Simulation summary

tetragonal MnCoNi₂ intermetallic (space group P4/mmm, no. 123), Fe_Co defect, Fe doping level: 12.5% by DFT (PBEsol) -> density of states within about 0.4 eV of the Fermi level 1.333 states/eV per atom, spin polarisation near the Fermi level 18.28 %, net spin moment of the cell 37.42 μB, largest spin moment on one atom 2.650 μB
rhombohedral sodium bismuth tantalum oxide NaBi₂TaO₆ (space group R3, no. 146), W_Ta defect, 1-in-4 replacement by DFT (PBEsol) -> net spin moment of the cell 1 μB